Simulation summary

α-GaN, calcium-arsenic pair (Ca_Ga–As_N), charge 0, spin 1/2, about C3v symmetry, nucleus: Ga with 4 N at 1.96 to 1.97 Å, 3.12 Å from the atom with the most spin by DD-PBE0 on HSE06 geometries (remark: the isotropic part lacks core polarization) -> Fermi contact term for ⁶⁹Ga -9.99 MHz, b(⁶⁹Ga) (axial hf term, A∥ = a + 2b) 0.41 MHz
beta-Ga₂O₃ (C2/m), manganese dopant on a gallium site (Mn_Ga), charge -1, spin 5/2, on the Ga site with 6 O at a mean 2.00 Å, about Cs symmetry, nucleus: Ga with 4 O at 1.80 to 1.87 Å, 3.37 Å from the atom with the most spin, mean of 2 alike by HSE06 (remark: the isotropic part lacks core polarization) -> Fermi contact term for ⁶⁹Ga 8.64 MHz, b(⁶⁹Ga) (axial hf term, A∥ = a + 2b) 0.50 MHz